Relaxed structures from a DFT study of interstitial O near the interface of amorphous Al2O3 on amorphous InGa3Zn2O8

They can include metastable forms and reference structures, such as a clean host or a free molecule. Learned potentials proposed many of the starting structures, and made any amorphous part.

A periodic cell (Al104Ga60In20O317Zn40, charge +2, net moment 2 μB), relaxed in HSE06:
541
Lattice="11 11 0 -11 11 0 0 0 25.3497" pbc="T T T"
Ga -2.628 3.922 0.208
O -3.134 9.37 0.219
O 7.864 9.365 0.223
Ga -2.629 14.89 0.178
O 0.281 9.897 0.27
O 0.275 20.901 0.272
In 2.533 3.906 0.407
In 2.542 14.906 0.388
O -5.383 7.198 0.711
O 5.626 7.187 0.7
Zn -3.452 11.318 0.686
Zn 7.521 11.308 0.684
Zn -7.412 11.684 0.668
Zn 3.598 11.691 0.679
Ga -1.415 9.082 0.911
Ga -5.442 16.238 0.945
Ga 5.544 16.242 0.938
Ga -1.415 20.085 0.914
Ga 3.446 7.33 0.988
Ga 3.437 18.336 0.972
O -2.05 5.479 1.129
O 3.701 5.463 1.135
O -2.048 16.448 1.088
O 3.688 16.471 1.115
In -0.025 6.19 1.213
O 1.519 7.713 1.176
O -5.185 14.198 1.203
O 5.786 14.186 1.195
In -0.029 17.184 1.203
O 1.509 18.71 1.162
O -1.954 13.783 1.504
O -2.011 2.849 1.588
Zn -0.067 2.885 1.65
Zn -0.004 13.879 1.61
O 0.353 0.999 1.732
O -7.728 10.132 1.747
O 3.293 10.124 1.744
O 0.383 11.988 1.719
O -8.004 13.314 1.67
O 2.962 13.318 1.674
Zn -9.564 9.675 1.883
Zn 1.452 9.689 1.876
O -2.008 10.536 2.13
O 8.983 10.538 2.138
O -4.693 11.376 2.191
O 6.279 11.354 2.187
O 0.751 4.491 2.317
O -1.121 7.796 2.313
O 0.738 15.494 2.331
O -1.128 18.783 2.304
Ga -4.933 13.114 2.623
Ga 6.03 13.097 2.611
Zn -2.692 6.423 2.738
O -7.073 7.824 2.737
Zn -2.708 17.389 2.679
O -5.016 5.512 2.774
O 3.946 7.815 2.755
O -4.989 16.519 2.79
O -3.751 8.001 3.085
O 7.271 7.983 3.116
Ga -0.685 11.376 3.092
Ga 10.295 11.387 3.115
Zn -2.342 3.68 3.246
Zn -2.202 14.563 3.184
Ga -5.388 7.293 3.286
Ga 5.626 7.296 3.323
In -3.706 10.004 3.448
In 7.295 10 3.444
Ga -8.163 13.021 3.446
Ga -7.151 9.892 3.451
Ga 3.852 9.895 3.454
Ga 2.801 13.028 3.456
O 0.387 9.841 3.583
O 0.361 20.832 3.584
O 0.965 6.748 3.888
Ga -0.286 8.088 3.944
O -3.68 13.467 3.939
O 4.632 13.55 3.852
O 7.268 13.453 3.929
O -6.326 13.563 3.868
Zn -6.233 15.587 3.877
Zn 4.749 15.588 3.881
O 0.957 17.755 3.891
Ga -0.311 19.072 3.95
Ga 1.263 4.845 4.045
O -8.127 11.371 4.147
O 2.862 11.368 4.141
Ga 1.229 15.856 4.068
O -2.156 16.174 4.141
O -0.998 12.814 4.244
O -1.006 1.817 4.281
O -2.305 5.245 4.274
Zn 2.82 7.143 4.302
Zn 2.814 18.149 4.281
O -5.574 9.773 4.368
O 5.429 9.758 4.373
O 1.757 2.969 4.542
O 1.716 13.96 4.575
O 3.111 5.21 4.651
O 3.08 16.21 4.663
O -8.034 8.928 5.008
O 2.972 8.925 5.012
O -2.39 10.649 4.955
O 8.573 10.673 4.967
O -5.866 7.227 5.117
Zn -9.406 10.327 5.097
Zn 1.603 10.33 5.119
O 5.158 7.219 5.158
Ga -2.688 12.48 5.204
Ga 8.288 12.524 5.198
O -0.977 8.025 5.613
Ga -5.506 13.464 5.571
Ga 5.441 13.477 5.558
O -5.011 15.271 5.626
O 5.876 15.277 5.601
O -0.983 19.007 5.632
Zn -0.317 2.936 5.812
O 0.523 4.714 5.787
Zn -0.219 13.856 5.786
O 0.492 15.716 5.81
Ga -6.362 8.869 5.939
Ga 4.638 8.869 5.943
In -3.008 15.783 5.963
In -3.221 4.995 6.149
O -4.348 12.171 6.126
O 6.628 12.218 6.142
In 2.443 3.862 6.448
Zn 4.989 5.841 6.422
Zn 4.798 16.887 6.398
O -2.261 2.876 6.477
Zn -0.289 6.336 6.545
O -2.193 13.802 6.485
In 2.42 14.909 6.506
Zn -0.287 17.33 6.624
In -1.935 9.539 6.7
In 9.072 9.554 6.689
O 0.585 10.303 6.71
O -6.947 13.467 6.725
O 4.003 13.462 6.728
O 0.578 21.278 6.688
O -6.45 10.453 6.975
O 4.529 10.46 6.968
O -3.951 9.155 7.21
O 7.038 9.192 7.209
O 0.936 2.499 7.397
O -1.851 5.724 7.428
O 1.289 7.076 7.446
Ga -4.679 10.826 7.401
Ga 6.295 10.858 7.369
O -1.91 16.67 7.388
O 0.94 13.525 7.453
O -4.708 6.004 7.649
O 1.264 18.024 7.581
O 3.663 5.074 7.667
O -6.797 8.047 7.736
O 4.213 8.079 7.75
Zn -9.545 11.627 7.713
O 3.621 16.103 7.726
Ga 0.823 8.768 7.792
Zn 1.413 11.657 7.762
Ga 0.833 19.748 7.78
O -4.747 17.056 7.881
O -2.234 11.241 8.105
O 8.744 11.267 8.07
Zn 2.899 6.731 8.45
O -0.926 8.808 8.441
Ga -6.604 12.885 8.428
Ga 4.367 12.922 8.436
In 7.96 13.256 8.429
O -0.919 19.847 8.445
In -2.988 13.258 8.516
Ga -7.157 9.779 8.626
Ga 3.811 9.812 8.624
O -4.915 12.177 8.705
O 6.055 12.182 8.708
Zn 2.887 17.723 8.715
In -4.873 7.82 8.762
In 6.147 7.934 8.784
O -7.914 11.703 8.833
O 3.084 11.706 8.85
O -8.961 9.438 8.93
Ga 5.369 15.832 8.923
O 2.026 9.422 8.973
Ga -5.763 15.791 8.98
Zn -2.953 16.518 8.972
Ga 0.26 2.727 9.128
O -3.959 3.991 9.103
O -4.089 14.924 9.098
Zn -2.356 5.187 9.185
Ga 0.305 13.8 9.206
O -1.432 3.235 9.517
O 0.199 0.871 9.592
O -5.55 9.707 9.612
O 5.405 9.73 9.642
O -1.408 14.203 9.575
O 0.216 11.882 9.655
O -6.707 14.243 9.659
O 4.411 14.288 9.652
Ga -1.469 10.99 9.809
Ga 9.524 11.006 9.754
O 1.446 3.912 9.887
O -6.207 6.302 9.934
Ga -1.562 7.909 9.899
O 1.557 14.984 9.871
O -3.181 18.302 9.864
O 4.633 6.242 10.018
O -3.274 7.288 9.951
Ga -1.5 19.016 9.969
O -1.015 6.222 10.326
Zn -9.15 10.966 10.301
Zn 1.865 11.044 10.341
Zn -4.738 11.26 10.562
Zn 6.214 11.296 10.571
O -2.827 12.04 10.601
O 8.146 12.051 10.565
Ga 2.886 3.173 10.817
O 1.96 6.83 10.786
O -0.83 17.544 10.769
O 2.255 17.894 10.812
Ga 3.027 14.348 10.851
O -1.255 9.475 10.959
O -1.234 20.597 10.965
In 0.485 5.249 11.229
O -8.061 9.793 11.345
In 0.797 16.428 11.291
O 2.9 9.826 11.376
Ga 3.589 6.174 11.482
O -8.71 12.6 11.494
O 2.411 12.733 11.516
In -2.01 2.635 11.639
Zn -3.313 6.317 11.736
In -1.826 13.673 11.666
Ga 4.245 17.418 11.722
Ga 2.074 8.357 11.939
O 6.025 8.031 12.001
O -5.73 12.06 12.05
Ga 2.168 19.338 12.049
O 3.259 4.466 12.091
O 0.008 14.616 12.118
O 3.49 15.655 12.086
O -0.164 3.354 12.171
O -2.845 4.49 12.187
O 6.167 6.86 12.174
O 5.316 11.97 12.158
O -2.737 15.537 12.223
Zn -2.204 17.348 12.165
O -5.062 6.926 12.383
Zn -7.332 11.129 12.522
Zn 3.615 11.196 12.548
Ga 0.994 1.385 12.84
Ga -1.245 9.079 12.801
O -0.729 12.124 12.8
Ga 1.05 12.565 12.817
O 3.487 7.431 12.862
O -2.608 7.848 12.938
O 10.307 11.611 12.864
Ga -0.966 20.562 12.877
O 0.54 8.284 12.998
O -2.368 19.095 13.032
O 3.467 18.514 13.08
O 0.611 19.462 13.134
O 0.57 5.556 13.285
Ga -4.828 12.867 13.39
O 0.414 16.764 13.393
Ga -4.376 8.242 13.519
O 1.918 11.059 13.543
Ga 6.24 12.721 13.533
O -8.977 11.006 13.571
O 8.104 13.046 13.641
O -2.996 13.117 13.594
O -5 14.696 13.649
O 6.035 14.569 13.722
Zn -6.862 15.13 13.744
O -4.503 10.041 13.771
Zn 4.203 15.151 13.786
Al 0.104 3.98 13.926
Al -3.197 4.1 13.877
Al -3.164 15.072 13.864
Al 0.127 15.1 13.917
O 1.288 2.668 14.061
O 6.703 10.333 14.062
O 1.364 13.82 14.056
Al 0.681 6.989 14.247
Ga 7.357 8.666 14.234
O -1.308 10.038 14.358
Al 0.593 18.156 14.412
Ga -1.572 11.972 14.554
O -1.496 14.953 14.641
O -1.517 4.017 14.667
Al 3.786 7.5 14.656
O 9.593 10.02 14.66
Ga 9.382 11.924 14.725
O -3.53 5.613 14.834
O -3.455 16.655 14.763
Al -7.287 7.515 14.894
O 4.25 5.73 14.964
O 5.79 7.657 15
O 4.195 16.724 15.043
O -5.207 7.633 15.141
O 3.332 9.245 15.087
O -5.482 12.379 15.107
O 2.136 6.797 15.174
O -7.567 9.314 15.165
Al -8.914 10.476 15.211
Al 1.984 10.478 15.178
O -0.677 7.261 15.286
Al -4.536 10.847 15.307
O 5.511 12.453 15.272
O 2.048 17.82 15.302
O 3.324 3.449 15.481
O 3.296 14.461 15.539
Al -5.078 16.794 15.563
O -0.748 18.328 15.553
Al -5.14 5.842 15.683
Al 6.456 11.012 15.651
Al 1.5 2.516 15.837
O 0.869 4.306 15.804
Al 2.561 5.141 15.828
Al -2.234 6.495 15.758
Al -1.031 8.995 15.805
Al 1.505 13.521 15.826
O -0.467 1.927 15.938
O -2.931 11.369 15.885
O -0.443 12.882 15.883
O 0.816 15.302 15.87
Al 2.521 16.143 15.862
Al -2.329 17.518 15.92
O 8.079 8.294 16.02
O -2.664 8.244 16.113
O 0.639 9.67 16.062
O 8.087 11.458 16.121
O -8.659 11.978 16.088
O 2.323 11.96 16.059
Al -1.011 20.052 16.128
O 0.744 20.661 16.071
Al -6.181 13.709 16.158
Al 4.777 13.782 16.265
Al -1.201 3.574 16.442
Al -1.164 14.522 16.404
O -5.13 15.141 16.442
O -5.205 9.814 16.547
O 5.668 9.814 16.606
O 5.818 15.199 16.56
Al 4.015 9.34 16.728
Al -4.32 8.252 16.767
Al -6.858 9.351 16.803
Al 6.349 8.16 16.855
O -1.956 5.215 16.972
O -6.933 7.631 17.024
O -2.864 13.831 16.99
O -1.985 16.128 16.969
O -2.878 2.935 17.054
O 4.28 7.659 17.123
O -4.2 17.371 17.128
O -4.227 6.417 17.208
Al -3.647 4.496 17.412
Al -3.643 15.363 17.395
Al -2.955 12.163 17.48
O 2.666 5.329 17.572
O 2.889 10.191 17.631
O 2.628 16.304 17.608
O -8.023 10.223 17.669
Al 8.038 12.307 17.651
O -6.59 12.981 17.67
O 4.344 12.986 17.734
O 1.642 2.612 17.776
Al 1.145 9.616 17.812
O 1.611 13.58 17.771
Al 1.253 20.657 17.793
Al 2.733 12.025 17.939
Al -8.213 12.062 17.929
O -0.796 20.165 18.06
O -0.574 3.506 18.209
Al 2.995 6.977 18.167
O 1.532 7.944 18.203
O -0.606 14.464 18.208
Al 2.901 17.969 18.157
O 1.449 18.982 18.249
O -0.655 9.116 18.262
Al 1.302 4.373 18.365
O -4.379 11.606 18.353
O 6.578 11.625 18.357
Al 1.279 15.331 18.359
O 6.887 8.504 18.512
O -4.043 8.561 18.497
O -1.545 11.802 18.48
Al 0.003 12.806 18.549
Al 0.035 1.847 18.557
O 0.225 5.753 18.602
O -10.02 11.238 18.583
O 0.986 11.238 18.6
O 9.461 11.899 18.589
O 0.211 16.726 18.597
Al -1.445 16.049 18.94
Al -1.434 5.093 18.98
Al -3.644 6.866 18.985
Al -0.134 7.454 18.99
Al -3.661 17.817 18.967
O -1.914 17.873 19.012
Al -0.162 18.427 18.96
O -3.404 4.823 19.13
O -1.899 6.884 19.126
O -3.428 15.8 19.094
Al -5.762 12.558 19.216
Al 5.184 12.557 19.264
Al -4.53 10.062 19.438
Al 6.439 10.051 19.448
Al -1.439 10.266 19.396
Al 9.553 10.295 19.356
O -6.205 9.366 19.619
O 4.774 9.364 19.653
O 3.456 11.911 19.701
O -7.507 11.959 19.667
O 3.568 6.789 19.797
O 3.532 17.809 19.772
O 1.996 4.272 20.078
O 6.047 6.435 20.116
O -4.962 6.463 20.109
O -4.941 13.906 20.14
O 6.046 13.922 20.145
O 1.99 15.252 20.069
O 8.061 10.105 20.215
O 0.601 1.921 20.256
O -2.938 10.122 20.255
O 0.564 12.922 20.257
Al -9.913 11.169 20.482
Al 1.079 11.177 20.497
Al 6.228 15.718 20.54
Al 4.998 7.843 20.636
Al -6.017 7.854 20.622
O 2.153 9.734 20.599
O -8.804 9.757 20.579
O -5.215 11.461 20.634
Al -4.782 15.691 20.551
O -1.108 4.704 20.692
O 0.298 7.487 20.704
Al 3.826 10.438 20.703
Al -7.122 10.487 20.671
O 5.809 11.473 20.651
O -1.145 15.726 20.669
O 0.255 18.505 20.675
O -0.474 10.38 20.823
Al 3.031 16.508 20.827
O -0.452 21.326 20.768
Al 3.045 5.509 20.858
Al 1.415 14.042 21.247
Al 1.423 3.052 21.253
O 4.462 4.591 21.406
O 4.457 15.616 21.398
O 6.354 8.643 21.544
Al -4.335 12.802 21.49
Al 6.668 12.83 21.489
Al 0.129 16.829 21.538
Al 1.813 19.161 21.525
Al 0.153 5.823 21.563
Al 1.812 8.158 21.555
O -4.666 8.649 21.557
O -7.322 8.213 21.873
O 3.685 8.239 21.88
Al -3.293 9.596 21.907
Al 7.715 9.602 21.887
O 1.882 17.271 21.916
O -3.729 4.892 22.04
O 1.912 6.266 21.962
O -2.66 13.352 21.95
O 8.343 13.361 21.968
O -3.729 15.878 22.036
Al -2.047 4.227 22.146
Al -2.05 15.208 22.128
O -9.902 11.41 22.273
O 1.113 11.428 22.29
O -8.219 13.446 22.261
O 2.784 13.464 22.262
O 0.54 4.009 22.399
O 0.515 15.011 22.371
O -6.999 10.935 22.482
O 4.002 10.937 22.488
Al -0.278 10.199 22.613
Al -0.279 21.186 22.591
O -1.81 9.067 22.729
Al -6.774 14.377 22.67
Al 4.232 14.398 22.66
O -1.806 20.066 22.708
O -1.127 6.032 22.782
O -3.801 11.128 22.845
O -5.291 13.442 22.847
O 5.715 13.458 22.85
O -1.131 17.028 22.776
O 7.211 11.116 22.851
O 0.908 8.844 23.048
Al -8.431 11.82 23.044
O 0.906 19.837 23.028
Al 2.584 11.84 23.054
Al -4.348 5.783 23.446
O -5.912 6.42 23.426
O 5.092 6.425 23.393
Al -4.346 16.779 23.437
Al -1.668 7.481 23.544
Al -6.706 7.938 23.473
Al 4.293 7.936 23.48
Al -5.532 10.829 23.515
Al 5.473 10.826 23.509
Al -2.451 12.401 23.455
Al 8.542 12.387 23.462
Al -1.668 18.48 23.535
O -1.665 3.755 23.929
O -0.966 11.493 23.878
O 10.035 11.487 23.868
O -1.662 14.723 23.902
O -3.341 7.127 24.025
Al 0.099 14.968 24.042
O -3.341 18.127 24.014
Al 0.099 3.973 24.064
O -5.526 9.162 24.123
O 5.477 9.159 24.119
O -6.883 14.488 24.425
O 4.122 14.493 24.417
O -8.032 8.045 24.629
O 2.974 8.032 24.641
O 2.172 11.543 24.701
O -8.847 11.551 24.694
O -4.3 4.596 24.826
Al 1.138 8.397 24.782
Al -5.234 13.596 24.769
Al 5.772 13.597 24.767
O -4.304 15.59 24.812
Al 1.132 19.401 24.77
O -5.822 11.867 24.909
O 5.184 11.867 24.902
O -3.422 12.928 24.85
O 7.589 12.923 24.864
O 0.981 5.158 25.002
O -0.652 7.707 24.984
Al 6.656 8.2 25.042
O 0.602 13.593 25.031
O 0.974 16.148 24.994
O -0.656 18.713 24.974
O 0.575 2.6 25.065
Al -4.347 8.204 25.05
Al 0.446 0.757 25.218
Al 0.46 11.751 25.207
